First-principles data

Formula & Case & Theory & Remark & E$_t$ − E$_v$ (+1/-1), In$_{0.5}$Ga$_{0.5}$As [eV] \\
\hline
Zn_Ga defect near the Al$_2$O$_3$/In$_{0.5}$Ga$_{0.5}$As(001) interface with cation termination & 3.4 Å into the In0.5Ga0.5As from interface 1, the upper cation-terminated (001) face of In0.5Ga0.5As against Al2O3 & HISS & one site in one model; one charge is only metastable; the same calculation in HSE06 missed its lab check & -0.07 \\